Simulation summary

When orthorhombic Sr₂HfTiO₆ [Amm2, no. 38] is calculated with LDA (remark: doubtful), the hole effective mass (harmonic mean over directions) is 1.336 m0.